Computed values

crystal & case & functional & remark & result \\
\hline
CHF$_3$(ads) on β-Si$_3$N$_4$(0001), surface termination 6.0 NH$_2$/nm² + 6.0 NH/nm² & 0.67 intact molecules per nm² & r²SCAN+rVV10 & - & deformation energy of the surface 0.01 eV; deformation energy of the adsorbate 0.01 eV; interaction energy of the deformed adsorbate and surface -0.50 eV; nonlocal dispersion term of the adsorption energy -0.18 eV; zero-point energy change on adsorption 0.02 eV; highest harmonic wavenumber of the adsorbate 3163 cm-1 \\
benzaldehyde adsorbed on α-cristobalite SiO2(101) with 4.9 single silanols per nm² & 0.61 intact molecules per nm² & r²SCAN+rVV10 & - & deformation energy of the surface 0.30 eV; deformation energy of the adsorbate 0.03 eV; interaction energy of the deformed adsorbate and surface -1.23 eV; nonlocal dispersion term of the adsorption energy -0.32 eV \\
CF/fluorinated α-Al$_2$O$_3$(0001) (15.3 bridging F nm⁻²) & 0.73 intact molecules per nm² & r²SCAN+rVV10 & at best metastable, as a reacted form is lower in r2SCAN+rVV10 & deformation energy of the surface 0.00 eV; deformation energy of the adsorbate 0.00 eV; interaction energy of the deformed adsorbate and surface -0.14 eV; nonlocal dispersion term of the adsorption energy -0.09 eV; zero-point energy change on adsorption 0.02 eV; highest harmonic wavenumber of the adsorbate 1291 cm-1 \\
CF2 adsorbed on Si0.5Ge0.5(100), with OH on each dimer's Si and H on its Ge, on alternate sides of the row & coverage 0.82 per nm², intact & r²SCAN+rVV10 & one random arrangement of the alloy; at best metastable, as a reacted form is lower in r2SCAN+rVV10 & deformation energy of the surface 0.80 eV; deformation energy of the adsorbate 0.13 eV; interaction energy of the deformed adsorbate and surface -1.49 eV; nonlocal dispersion term of the adsorption energy -0.15 eV; zero-point energy change on adsorption 0.07 eV; highest harmonic wavenumber of the adsorbate 1088 cm-1 \\
P(NMe2)3 adsorbed on bare Cu(111) & 1.14 intact molecules per nm² & r²SCAN+rVV10 & - & deformation energy of the surface 0.19 eV; deformation energy of the adsorbate 0.29 eV; interaction energy of the deformed adsorbate and surface -2.18 eV; nonlocal dispersion term of the adsorption energy -0.80 eV \\
tricarbonyl(1,3-cyclohexadiene)ruthenium adsorbed on hydroxylated monoclinic HfO2(-111), with 2.3 terminal OH and 2.3 bridging OH per nm² & 0.76 intact molecules per nm² & r²SCAN+rVV10 & - & deformation energy of the surface 0.13 eV; deformation energy of the adsorbate 0.03 eV; interaction energy of the deformed adsorbate and surface -1.23 eV; nonlocal dispersion term of the adsorption energy -0.56 eV \\
NH3 adsorbed on bare RuAl(110) & coverage 1.00 per nm², intact & r²SCAN+rVV10 & - & deformation energy of the surface 0.07 eV; deformation energy of the adsorbate 0.00 eV; interaction energy of the deformed adsorbate and surface -1.25 eV; nonlocal dispersion term of the adsorption energy -0.15 eV; zero-point energy change on adsorption 0.11 eV; highest harmonic wavenumber of the adsorbate 3573 cm-1 \\
H$_2$O$_2$ adsorbed on fluorinated rutile TiO$_2$(110) with 5.2 terminal and 5.2 bridging F per nm² & 0.87 intact molecules per nm² & r²SCAN+rVV10 & the surface is metastable, as it has a lower form & deformation energy of the surface 0.79 eV; deformation energy of the adsorbate 0.14 eV; interaction energy of the deformed adsorbate and surface -1.45 eV; nonlocal dispersion term of the adsorption energy -0.20 eV; zero-point energy change on adsorption 0.10 eV; highest harmonic wavenumber of the adsorbate 3493 cm-1 \\
1,2,4-triazole adsorbed on W(110), with half a layer of O in threefold hollows (2×1) & coverage 0.88 per nm², intact & r²SCAN+rVV10 & at best metastable, as a reacted form is lower in r2SCAN+rVV10 & deformation energy of the surface 0.30 eV; deformation energy of the adsorbate 0.05 eV; interaction energy of the deformed adsorbate and surface -1.70 eV; nonlocal dispersion term of the adsorption energy -0.37 eV \\
SiH(NMe2)3 adsorbed on hydroxylated hexagonal La2O3(0001), with 10.0 OH per nm² & coverage 0.83 per nm², intact & r²SCAN+rVV10 & one of several forms of this termination; the surface is metastable, as it has a lower form & deformation energy of the surface 0.69 eV; deformation energy of the adsorbate 2.90 eV; interaction energy of the deformed adsorbate and surface -4.52 eV; nonlocal dispersion term of the adsorption energy -0.68 eV \\
AsH3 adsorbed on 4H-SiC(0001), with one H on each top Si atom & coverage 1.02 per nm², intact & r²SCAN+rVV10 & - & deformation energy of the surface 0.00 eV; deformation energy of the adsorbate 0.00 eV; interaction energy of the deformed adsorbate and surface -0.13 eV; nonlocal dispersion term of the adsorption energy -0.11 eV; zero-point energy change on adsorption 0.02 eV; highest harmonic wavenumber of the adsorbate 2199 cm-1 \\
benzotriazole adsorbed on hydroxylated monoclinic ZrO2(-111), with 4.5 bridging OH per nm² & 0.75 intact molecules per nm² & r²SCAN+rVV10 & at best metastable, as a reacted form is lower in r2SCAN+rVV10; a bond of the surface opens & deformation energy of the surface 0.51 eV; deformation energy of the adsorbate 0.22 eV; interaction energy of the deformed adsorbate and surface -2.19 eV; nonlocal dispersion term of the adsorption energy -0.26 eV \\
Hf(NEt2)4 adsorbed on TiN(111), with a full layer of O in the places of the next N & 0.68 intact molecules per nm² & r²SCAN+rVV10 & an idealized termination; a bond of the surface opens & deformation energy of the surface 1.52 eV; deformation energy of the adsorbate 1.10 eV; interaction energy of the deformed adsorbate and surface -4.64 eV; nonlocal dispersion term of the adsorption energy -1.05 eV \\
AlMe3 on Cl-terminated Si(100)-(2×1) with one Cl per dimer atom & 0.85 intact molecules per nm² & r²SCAN+rVV10 & at best metastable, as a reacted form is lower in r2SCAN+rVV10 & deformation energy of the surface 0.01 eV; deformation energy of the adsorbate 0.01 eV; interaction energy of the deformed adsorbate and surface -0.40 eV; nonlocal dispersion term of the adsorption energy -0.24 eV \\
(benzene)(1,3-cyclohexadiene)ruthenium adsorbed on bare β-Mo2N(001) & 0.69 intact molecules per nm² & r²SCAN+rVV10 & partly dissociated, with a bond stretched by over 18%; the surface is metastable, as it has a lower form & deformation energy of the surface 1.05 eV; deformation energy of the adsorbate 5.67 eV; interaction energy of the deformed adsorbate and surface -9.78 eV; nonlocal dispersion term of the adsorption energy -1.19 eV \\
TMSCl on clean AlN(10-10) & 1.08 intact molecules per nm² & r²SCAN+rVV10 & at best metastable, as a reacted form is lower in r2SCAN+rVV10 & deformation energy of the surface 0.10 eV; deformation energy of the adsorbate 0.10 eV; interaction energy of the deformed adsorbate and surface -1.24 eV; nonlocal dispersion term of the adsorption energy -0.35 eV \\